Computed values

| Formula | Space group | Method | Remark | Result |
|---|---|---|---|---|
| Cd4TeSeS2 | I-42m | r2SCAN meta-GGA | - | κL along the highest-κ direction at 300 K (r2SCAN, BTE) 5.36 W/(m·K) |
| SmRu2Si2 | I4/mmm, tetragonal | r2SCAN meta-GGA | 4f moments left out | magnetic moment per atom 0.00 μ_B/atom |
| Ca10As4O3 | I4/mmm, tetragonal | r2SCAN+rVV10 | - | density ρ 3.47 g/cm^3; ΔE vs. competing phases 130 meV atom⁻¹; crystal binding energy relative to isolated atoms 4.41 eV per atom; DOS at the Fermi level 0.37 per eV per atom |
| Cs2CuNbTe4 | Fddd, orthorhombic | r2SCAN+rVV10 | - | ΔHf -0.82 eV per atom |
| CaLaCr2O6 | Pmn2_1, orthorhombic | r2SCAN+U | - | magnetic moment per atom 0.00 μ_B/atom |
| MgNi4O8 | R-3m, rhombohedral | r2SCAN+U | - | max. atomic moment 1.70 μ_B; saturation magnetization 0.00 T; energy of the lowest non-ferromagnetic order relative to the ferromagnetic state -5 meV per magnetic atom |
| SrO2 | Immm | HSE06 hybrid DFT | - | calculated Eg (with SOC) 4.25 eV |
| CuAsO4 | C2/c, monoclinic | r2SCAN meta-GGA | - | G-modulus 23 GPa; modulus of elasticity 56 GPa |